| compound | symmetry | functional | formation energy [eV per atom] |
|---|---|---|---|
| MgZnSc4N4F4 | F-43m, no. 216 | PBE | -2.1 |